DFT results

At the r2SCAN+rVV10 on rescaled rev-vdW-DF2 geometries level, subsurface interstitial H under the Ru(10-11) surface (1.5 H atoms/nm², most stable site 2.15 to 4.3 Å deep) shows a hydrogen absorption energy E_abs referenced to gas-phase 1/2 H₂ (negative values are exothermic) of 0.27 eV.
At the RPBE on rescaled rev-vdW-DF2 geometries level, subsurface interstitial P under the Si-terminated hexagonal MoSi₂(101̄1) surface (1.4 P atoms/nm², lowest-energy site 2.15–4.3 Å below the surface) (remark: the same calculation in rev-vdW-DF2 missed its lab check on pure metals; metastable, as a structure with a displaced host atom lies over 1 eV lower) shows a P absorption energy E_abs referenced to gas-phase PH₃ − 3/2 H₂ (negative values are exothermic) of 4.51 eV and an energy with respect to surface-adsorbed P of 5.48 eV.
At the RPBE on rescaled rev-vdW-DF2 geometries level, subsurface interstitial H under the Si/Ti-terminated TiSi(210) surface (axes b < c < a, 1.0 H atoms/nm², most stable site up to 2.15 Å deep) (remark: the same calculation in rev-vdW-DF2 missed its lab check on pure metals) shows a hydrogen absorption energy E_abs referenced to gas-phase 1/2 H₂ (negative values are exothermic) of 0.04 eV and an energy with respect to surface-adsorbed H of 0.13 eV.
At the rev-vdW-DF2 level, ε-TaN(101̄1), N termination, with O in a subsurface interstitial site (1.2 O atoms/nm², lowest-energy site within 2.15 Å below the surface) (remark: this method missed its lab check on pure metals; metastable, as a structure with a displaced host atom lies lower) shows an E_abs (O reference: H₂O(g) − H₂(g), exothermic if < 0) of 0.14 eV and an energy with respect to surface-adsorbed O of 2.46 eV.
At the r2SCAN+rVV10 on rescaled rev-vdW-DF2 geometries level, subsurface C interstitial in W(100) (1.2 C atoms/nm², lowest-energy site 2.15–4.3 Å below the surface) (remark: the same calculation in rev-vdW-DF2 missed its lab check on pure metals) shows an absorption energy (C referenced to gas-phase CH₄ − 2 H₂, negative = exothermic) of 2.96 eV and an energy with respect to surface-adsorbed C of 3.06 eV.
At the rev-vdW-DF2 level, Al-terminated NiAl(100) with subsurface interstitial B (1.5 B atoms/nm², lowest-energy site within 2.15 Å below the surface) (remark: this method missed its lab check on pure metals; the clean slab may be magnetic; a host atom moved far off its site; metastable, as a structure with a displaced host atom lies lower) shows a B absorption energy E_abs referenced to gas-phase BH₃ − 3/2 H₂ (negative values are exothermic) of 0.70 eV.
At the RPBE on rescaled rev-vdW-DF2 geometries level, subsurface B interstitial in Cu(100) (1.7 B atoms/nm², lowest-energy site 2.15–4.3 Å below the surface) (remark: the same calculation in rev-vdW-DF2 missed its lab check on pure metals) shows a B absorption energy E_abs referenced to gas-phase BH₃ − 3/2 H₂ (negative values are exothermic) of 0.64 eV and an energy with respect to surface-adsorbed B of 0.50 eV.